Calculated properties

Crystal & System & Method & Remark & Result \\
\hline
gaseous InH(OEt) & name: ethoxohydridoindium & binary-encounter-Bethe (BEB) theory on G0W0 levels//ωB97X-D3(BJ) & not checked against measurements & electron kinetic energy at the ionisation cross-section peak (E$_{peak}$) 77 eV \\
bixbyite Y$_2$O$_3$ & pair made of zirconium replacing yttrium and fluorine replacing oxygen (ZrY–FO), charge -1, spin 1/2, on the Y site with 6 O at a mean 2.28 Å, about C1 symmetry, nucleus: Y with 6 O at 2.23 to 2.36 Å, 3.76 Å from the atom with the most spin & r²SCAN on HSE06 geometries & hardly checked against measurements for such a metal; the orbital term is left out, and may be large; the isotropic part lacks core polarization & ⁸⁹Y isotropic hyperfine coupling constant -14.8 MHz; anisotropic ⁸⁹Y hyperfine parameter b (A∥ = a + 2b) -2.63 MHz \\